Calculated properties

1. Sc2HfIn3 intermetallic (P4/mmm, #123), (101) face, 12.2 Å film: DFT (r2SCAN) γ_surf 1.34 J/m^2